Simulation summary

Compound	System	Method	Remark	Result
adsorbate-free Cu(100) surface	ordered monolayer of the amine C18H39N (R-NH2 → RNH2*, R = octadecyl), 3.94 molecules/nm², 1 per cell	optB88-vdW on rev-vdW-DF2 geometries	this kind of calculation missed its lab check; such changes were mostly too negative; noisy by about 0.05 eV	change in work function on coating -2.41 eV
pristine (0001) face of the α polymorph of Al₂O₃	ordered monolayer of C6H6O (R-OH → RO* + H*, R = phenyl, H* on a surface anion), 5.11 molecules/nm², 2 per cell	rev-vdW-DF2	this kind of calculation missed its lab check; such changes were mostly too negative	change in work function on coating (the step in the vacuum level, with no band bending) 1.49 eV